According to DFT (PBEsol), the (11-20) face of PtPdTe2 (space group No. 164) (t_film = 4.2 Å) has a surface energy of 0.53 J/m².
At the DFT (PBE) level, a neutral S-on-Re antisite in TaReS2Te2 (space group Imm2) (24-atom cell, from the pure elements) (remark: doubtful: it includes the strain energy of another functional's geometry) shows a defect formation energy of 1.97 eV.
According to DFT (PBEsol), the (10-10) face of CdCu2Li (space group No. 194) (t_film = 7.3 Å) has a density of states within about 0.2 eV of the Fermi level of 0.381 states/eV per atom.
According to DFT (PBEsol), F(O) in NiO (nickel oxide) (space group No. 225) (1/16 substitution) (remark: doubtful: the cells may be in different spin or electronic states, so their differences needn't come from the stated change) has a density of states within about 0.4 eV of the Fermi level of 0.877 states/eV per atom, a spin polarisation near the Fermi level of -21.76 %, a net spin moment of the cell of 21.17 μB and a largest spin moment on one atom of 1.154 μB.
At the SevenNet-l3i5 (machine-learned potential) level, the (1 1 0) face of CuIrBeLi (space group No. 216) (t_film = 9.8 Å) shows a surface energy of 1.30 J/m².
At the DFT (PBE) level, Nb substituting for Ti in delta-TiH2 (space group Fm-3m) (1 in 8) shows a lattice constant a of 4.442 Å, a mean distance from the doped site to its 8 nearest neighbours of 1.951 Å and a change in volume per atom of 1.331 %.
At the DFT (PBEsol) level, ordered CdS0.5Se0.5 (space group No. 156) shows a volume of 26.3 Å³ per atom.
At the DFT (PBEsol) level, a neutral Si interstitial in SiSn (space group P3m1) (24-atom cell, Si-rich) shows a defect formation energy of 2.76 eV.
According to HSE06@PBE, ZnMgGeSiO6 (space group No. 146) has a theoretical band gap of 5.20 eV.
According to DFT (PBE), Vac(Si)^{0} (site 3 of 3) in orthorhombic barium disilicide (space group No. 62) (24-site supercell) has a net spin moment of the cell of 2 μB and a largest spin moment on one atom of 0.101 μB.
At the DFT (PBE) level, WTaO4 (space group No. 65) shows a volume of 11.6 Å³ per atom.
According to PET-OMat-S (machine-learned potential), the (0 0 1) face of scheelite-type calcium tungstate (t_film = 5.8 Å) has a surface energy of 0.36 J/m².
According to DFT-LDA, Mg(i)^{0} in ordered MgS0.5Te0.5 (space group No. 156) (32-site supercell) (remark: doubtful) has a net spin moment of the cell of 0.218 μB and a largest spin moment on one atom of 0.149 μB.
At the SevenNet-0 (machine-learned potential) level, Ti3SrBa2O9 (space group No. 164) shows an energy of formation of -3.14 eV per atom.
According to PET-OMAD-S (machine-learned potential), Al2B3N5 (space group No. 44) has an energy of formation of -1.15 eV per atom.
At the DFT (PBEsol) level, O(N) in B1 aluminum nitride (1/16 substitution) shows a substitution energy of 1.03 eV.